First-principles data

According to PET-OMAD-S (machine-learned potential), Ga6N4PAs in P3m1 has a formation enthalpy of -0.29 eV/atom.